DFT results

## anorpiment (As2S3)
r2SCAN+rVV10 results
magnetic moment: 0.00 Bohr magnetons per atom

## Be4TeSe3 (space group P3m1)
r2SCAN+rVV10 results
magnetic moment: 0.00 Bohr magnetons per atom

## Li3GeTeSe2 (space group P21/c)
r2SCAN+rVV10 results
magnetic moment: 0.00 Bohr magnetons per atom

## Sr2RuH6 (space group Fm-3m)
r2SCAN results
magnetic moment: 0.00 Bohr magnetons per atom

## Li3Ta8Os3Ir5Sn5Ge3 (space group Pmm2)
r2SCAN results
magnetic moment: 0.00 Bohr magnetons per atom

## In7As5Te3 (space group P3m1)
r2SCAN+rVV10 results
magnetic moment: 0.00 Bohr magnetons per atom

## Mg4As2Te (space group R-3m)
HSE06+D3 results
magnetic moment: 0.00 Bohr magnetons per atom

## Zr3Ta6PbSnC7 (space group P3m1)
r2SCAN results
magnetic moment: 0.00 Bohr magnetons per atom

## FeSi23O47F (space group P1)
r2SCAN results
remark: the magnetic order is undecided
magnetic moment: 0.07 Bohr magnetons per atom

## La3O4Cl (space group P4/mmm)
r2SCAN results
magnetic moment: 0.00 Bohr magnetons per atom

## LaWCoNiSi2 (space group P3m1)
PBEsol results
magnetic moment: 0.00 Bohr magnetons per atom

## CsRa2Nb3O10 (space group P4/mmm)
r2SCAN results
magnetic moment: 0.00 Bohr magnetons per atom